r2SCAN+rVV10 run on MgGe2Te3 in Immm, orthorhombic finished: energy separation between the two highest valence bands = 1.01 eV
r2SCAN+rVV10 run on C34H20CaO8 in P-1 finished: energy separation between the two highest valence bands = 0.39 eV
r2SCAN+rVV10 run on CsSnIBr2 in P4/mmm finished: energy separation between the two highest valence bands = 2.60 eV
r2SCAN run on WZrSrO6 in P-31c, trigonal finished: energy separation between the two highest valence bands = 0.00 eV
r2SCAN run on Ca2Pt3O8 in C2/m finished: energy separation between the two highest valence bands = 0.02 eV
r2SCAN run on Tl3NpO6 in Fm-3m finished: energy separation between the two highest valence bands = 0.63 eV
r2SCAN run on Na3VO3Se in R3c finished: energy separation between the two highest valence bands = 0.00 eV
r2SCAN+rVV10 run on H6O2HfF6 in P-3m1, trigonal finished: energy separation between the two highest valence bands = 0.00 eV
r2SCAN+rVV10 run on SiCl3F in Pnma, orthorhombic finished: energy separation between the two highest valence bands = 0.00 eV
r2SCAN run on LaAgSe2O8 in P-3m1, trigonal finished: energy separation between the two highest valence bands = 0.00 eV
r2SCAN+rVV10 run on CdBaOTe in P6_3mc, hexagonal finished: energy separation between the two highest valence bands = 0.00 eV
r2SCAN run on AlAg2SbS4 in P1, triclinic finished: energy separation between the two highest valence bands = 0.33 eV